Simulation summary

amorphous SiO₂ surface with an OH density of 4.1 nm⁻², acetylacetone (enol) adsorbed, A = 1.45 nm² per cell by r2SCAN+rVV10 (remark: not checked against measurements; one patch of a glass that a learned potential made; the slab has a lower form) => non-dissociative adsorption energy (negative if bound) -1.15 eV
clean W(110), (cyclopentadienyl)tris(dimethylamido)hafnium adsorbed on a full inhibitor layer of trimethoxy(phenyl)silane (bound by SiPh(OMe)3 → SiC9H13O3* + ½ H2; 1.3 per nm²), less one molecule per cell,, A = 1.48 nm² per cell by optB88-vdW//r2SCAN+rVV10 (remark: not checked against measurements) => non-dissociative adsorption energy (negative if bound) -1.58 eV
clean (100)-oriented TiN surface, (1-ethyl-1,4-cyclohexadiene)(ethylbenzene)ruthenium adsorbed on a full inhibitor layer of pyridine (bound by pyridine → C5H4N* + ½ H2; 4.5 per nm²), less one molecule per cell,, A = 1.78 nm² per cell by r2SCAN+rVV10 (remark: not checked against measurements; its electronic state is in doubt) => non-dissociative adsorption energy (negative if bound) -0.65 eV
amorphous Si₃N₄ surface with 4.3 NH₂ nm⁻² and 4.3 NH nm⁻², (1,3-cyclohexadiene)(p-cymene)ruthenium adsorbed on a full inhibitor layer of acetylacetone (enol) (bound by Hacac + NH2* → C5H7O2* + NH3; 3.4 per nm²), A = 1.16 nm² per cell by HSE06-D3(BJ)//r2SCAN+rVV10 (remark: not checked against measurements; one patch of a glass that a learned potential made; the slab has a lower form) => non-dissociative adsorption energy (negative if bound) -0.84 eV